Calculated properties

* TaNi2Al in P4/mmm: r2SCAN meta-GGA cell volume per atom 12.8 A^3/atom
* ScIn2N3 in P3m1, -2% biaxial strain in the (0001) plane: PBEsol on HSE06 bands+SOC 300 K electron mobility averaged over x, y and z 942.9 cm²/(V s), electron mobility at 300 K averaged over directions in the strained plane 995.4 cm²/(V s), μn (300 K, normal to strain plane) 838.1 cm²/(V s), direction-averaged hole drift mobility at 300 K 34.55 cm²/(V s), average hole drift mobility in the plane of strain at 300 K 49.92 cm²/(V s), μp normal to the strained plane at 300 K 3.827 cm²/(V s)
* HfZrPd4 in Cmmm: HISS density of states within about 0.4 eV of the Fermi energy 0.404 states/eV per atom, enthalpy of mixing ΔH_mix from the I4/mmm end members HfPd2 and ZrPd2 -0.216 meV/atom
* ScZr2Mg in I-4m2: M06-SX calculated VBM–CBM gap 0.00 eV
* zinc-blende MgSe in F-43m, +2.4% biaxial strain in the (001) plane: DFT-LDA calculated VBM–CBM gap 2.38 eV [experiment: unstrained MgSe (zinc blende, F-43m): band gap = 4.05 eV (300 K)]
* LaIr2Zn2B in P4/mmm: MACE-MPA-0 (machine-learned potential) (remark: without LO-TO splitting) highest Γ-point phonon frequency 553 cm⁻¹
* Mo2RhPt in Pmmm: PET-OMat-S (machine-learned potential) wavenumber of the lowest-lying optical phonon at the Brillouin zone centre (negative if imaginary) 113.0 cm⁻¹
* LaRh2Si2N in I4/mmm, +4.5% biaxial strain in the (100) plane: GGA-PBEsol density of states within about 0.2 eV of the Fermi energy 0.474 states/eV per atom, E(ε) − E(0) 49.49 meV/atom, average in-plane normal stress (+ tensile, − compressive) 10.27 GPa
* ScZnAlO4 in Imma: evGW0@r²SCAN calculated VBM–CBM gap 5.88 eV
* Y2IrNiB2N2 in P-4m2: HSE06 hybrid DFT (remark: doubtful: it includes the strain energy of another functional's geometry) formation energy from the elements -1.25 eV per atom
* Be4IrAl in F-43m: HSE06 hybrid DFT calculated Eg^dir 1.438 eV
* MgBe3O4 in Cm: DFT-LDA calculated VBM–CBM gap 5.77 eV
* TaTiNb4Si4 in P4/m, -0.5% biaxial strain in the (001) plane: GGA-PBEsol cell volume per atom 15.3 A^3/atom
* Pb5C3Ge2 in I-4m2: PET-OMat-S (machine-learned potential) wavenumber of the lowest-lying optical phonon at the Brillouin zone centre (negative if imaginary) 34.77 cm⁻¹
* Ga5PAs4 in I-4m2: r2SCAN meta-GGA cell volume per atom 22.2 A^3/atom
* AgSbSn in Amm2: r2SCAN meta-GGA density of states within about 0.2 eV of the Fermi energy 0.372 states/eV per atom, Fermi-surface average of vF 9.866 10⁵ m/s, isotropically averaged Drude plasma energy 7.204 eV, directionally averaged resistivity–mean free path product 11.71 10⁻¹⁶ Ω m²